First-principles data

We ran SevenNet-0 (machine-learned potential) on triclinic NbBiBa$_{2}$O$_{6}$ (#2) and found that its bulk modulus B is 123 GPa.

When cubic CoRu$_{2}$Si (#216) (same cell size and shape as Fe$_{2}$CoSi) is calculated with DFT-HSE06 (remark: doubtful), the bulk modulus B is 422 GPa.